DFT results

| Compound | System | Functional | Remark | Result |
|---|---|---|---|---|
| SiO₂ (amorphous, surface OH: 4.1 nm⁻²) | band of the antisymmetric Si-Cl stretch of Cl bonded to Si (mixed with the motion of the slab's own bonds; the higher in wavenumber of 2 such; one mode per cell) at the reacting site after the step O-H* + SiCl4 → O-SiCl3* + HCl, 1.5 nm² per periodic cell | GGA-PBEsol | not checked against measurements; one small patch, and a learned potential made the glass; the product may have lower forms; less sure, as it couples to atoms that were held; rough, from few k-points | in-plane infrared intensity Ix + Iy per cell 130 km/mol |
| (2×1)-reconstructed Si(100) surface with each dimer capped by one OH and one H and all OH on the same side of the row | band of the O-H stretch of OH bonded to Si (one mode per cell) at the reacting site after the step O-H* + HfCl4 → O-HfCl3* + HCl, 1.2 nm² per periodic cell | r²SCAN+rVV10 | not checked against measurements; this method's intensities are noisy on Si and Ge, and weak ones by twofold or more; the product may have lower forms | surface-normal component of the infrared intensity per cell 25 km/mol |
| β-Si₃N₄(0001) with 6.0 NH₂/nm² and 6.0 NH/nm² | band of the C-H stretch of CH2 bonded to C and N (the lower in wavenumber of 2 such; 4 modes per cell) at the reacting site after the step N-H* + Hf(NEtMe)4 → N-Hf(NEtMe)3* + HNEtMe, 1.5 nm² per periodic cell | r²SCAN+rVV10 | not checked against measurements; the product may have lower forms | surface-normal component of the infrared intensity per cell 24 km/mol |
| H/Ge(001)-(2×1) | band of the scissor of GeH2 bonded to two Ge (2 modes per cell) at the reacting site before the step H* + H* → H2(g) (with both atoms from the first of two neighbouring top atoms that aren't dimerised (GeH-H and GeH-H); each site atom also has an outer H), 2.6 nm² per periodic cell | rev-vdW-DF2 | not checked against measurements | surface-normal component of the infrared intensity per cell 20 km/mol |